When monoclinic La4Li4SiGe3 (C2) is calculated with DFT-HSE06, the cell volume per atom is 24 Å^3/atom.
We ran DFT-PBEsol on hexagonal neptunium trifluoride (NpF3) (P6_3/m) and found that its cell volume per atom is 15 Å^3/atom.